{"formula": "InGa2AlAs4", "sg": "Pmm2", "case": "+2.4% biaxial strain in the (100) plane", "xc": "r²SCAN", "energy relative to the unstrained cell [meV/atom]": 12.50, "mean in-plane stress, positive in tension [GPa]": 3.358}
{"formula": "Al5CuTi2", "sg": "#65", "xc": "rev-vdW-DF2", "volume [Å³/atom]": 15}
{"formula": "chalcopyrite zinc tin diphosphide", "sg": "#122", "case": "ε = +1.6% along [001], all other strain components zero", "xc": "HSE", "calculated band gap [eV]": 1.6, "measured": "unstrained ZnSnP2 (I-42d): band gap 1.66 eV (298 K, direct)"}
{"formula": "PdPt3", "sg": "#139", "case": "biaxially strained by +3% in the (001) plane", "xc": "r²SCAN", "lowest optical phonon at the zone centre (negative if imaginary) [cm⁻¹]": 110.5}
{"formula": "CHfNTi", "sg": "#51", "xc": "HSE", "calculated band gap [eV]": 0.0}
{"formula": "AlLu3", "sg": "#221", "xc": "r²SCAN", "formation energy [eV/atom]": -0.2}
{"formula": "strontium silicofluoride (SrSiF6)", "sg": "#225", "case": "at the lattice parameters of SrTiF6", "xc": "r²SCAN", "remark": "without LO-TO splitting", "highest zone-center phonon [cm-1]": 659}
{"formula": "tetradymite-type Hf2PTe2", "xc": "BEEF-vdW", "formation energy [eV/atom]": -1.0}
{"formula": "Co3Cs2KSe6", "sg": "#12", "case": "biaxially strained by +2.4% in the (100) plane", "xc": "HSE", "volume [Å³/atom]": 24}
{"formula": "Mo2O6TiV", "sg": "#146", "case": "biaxially strained by +3.6% in the (0001) plane", "xc": "PET-OMat-S (machine-learned potential)", "remark": "without LO-TO splitting", "highest zone-center phonon [cm-1]": 586}
{"formula": "F6LiRu", "sg": "#149", "case": "biaxially strained by +2.4% in the (0001) plane", "xc": "r²SCAN", "largest spin moment on one atom [μB]": 1.834, "energy relative to the unstrained cell [meV/atom]": 2.638, "mean in-plane stress, positive in tension [GPa]": 1.430}
{"formula": "SrBa3S4", "sg": "P4/mmm", "xc": "PET-OMat-S (machine-learned potential)", "bulk modulus [GPa]": 42}
{"formula": "ordered Mg0.5Hg0.5O", "sg": "#194", "xc": "DD-RSH-CAM", "calculated band gap [eV]": 4.2}
{"formula": "LaRhNiGa2", "sg": "I-4m2", "xc": "HSE", "elastic constant C33 [GPa]": 138.6, "elastic constant C44 [GPa]": 53.15, "Poisson's ratio (Hill average)": 0.303, "longitudinal speed of sound in a polycrystal [km/s]": 4.543, "transverse speed of sound in a polycrystal [km/s]": 2.415, "elastic Debye temperature [K]": 305.2}
{"formula": "As4Mg3Rb2Si", "sg": "#21", "xc": "PET-OMat-S (machine-learned potential)", "formation energy [eV/atom]": -0.5}
{"formula": "AcLuNa2S4", "sg": "#10", "case": "at the lattice parameters of Na2AcLuSe4", "xc": "HSE", "remark": "without LO-TO splitting", "highest zone-center phonon [cm-1]": 255}